Simulation summary

At the PBE level, HfTiGe2 (Cmmm) shows a density of states within about 0.2 eV of the Fermi level of 0.505 states/eV per atom and a mean Fermi velocity of 3.686 10⁵ m/s.

According to RPBE, GaAl3As4 (P-3m1) (-3.6% biaxial strain in the (11-20) plane, other dimensions held) has a density of states within about 0.2 eV of the Fermi level of 0.243 states/eV per atom.

According to PBE, rhombohedral MnCoTi2O6 (R3) has a density of states within about 0.2 eV of the Fermi level of 0.377 states/eV per atom, a spin polarisation near the Fermi level of 97.03 % and a largest spin moment on one atom of 3.642 μB.

According to SCAN, rhombohedral CoRhAl4 (R-3m) has a density of states within about 0.2 eV of the Fermi level of 0.473 states/eV per atom.